{"compound": "H-LaBO3", "space_group": "P21/m", "system": "(010) surface, 5.1 Å film", "method": "PBE", "mean distance to the nearest neighbour [Å]": 1.566, "distance between the film's outermost nuclei [Å]": 4.625, "shortest distance between two atoms [Å]": 1.346}
{"compound": "Sn2SiGe7C10", "space_group": "C2", "method": "MACE-MPA-0 (machine-learned potential)", "formation energy [eV/atom]": 0.40}